With SCAN, we obtain for Ta2O5 (space group #65) (biaxial ε_∥ = -0.8%, (001) plane) (remark: doubtful) an electron effective mass of 0.41 electron masses.

With DFT-PBE, we obtain for YPt2Pb2 (space group I4/mmm) a density of states within about 0.2 eV of the Fermi level of 0.592 states/eV per atom.

Calculations on Zn2AsI (space group #156) with DFT (LDA) yield a volume of 26.1 Å³ per atom.

With LAK, we obtain for Zr2Mo3C3Sn2 (space group #156) (pressurized to 12 GPa) a density of states within about 0.2 eV of the Fermi level of 0.551 states/eV per atom.

Calculations on Fe3Co3S8 (space group #166) (biaxial ε_∥ = +3%, (0001) plane) with SevenNet-0 (machine-learned potential) yield an energy relative to the unstrained cell of 10.79 meV/atom and a mean in-plane stress, positive in tension of 3.944 GPa.

Calculations on KMgP (space group #129) (biaxial ε_∥ = -1.5%, (110) plane) with WC yield a calculated band gap of 1.86 eV.

When Ti (Im-3m) is measured, the density is 4.35 g/cm³ (β, high-temperature phase, first solid formed on freezing) and a = 3.32 Å (bcc). With DFT-PBE, we obtain for body-centered cubic Ti a density of 4.604 g/cm³, a mean distance to the nearest neighbour of 2.820 Å, a lattice constant a of 3.256 Å and a mean distance from the Ti site to its 8 nearest neighbours of 2.820 Å.

Calculations on NaMgAs (space group #129) (biaxial ε_∥ = +1.2%, (001) plane) with PBE+D3(BJ) yield a lowest optical phonon at the zone centre (negative if imaginary) of 100.5 cm⁻¹.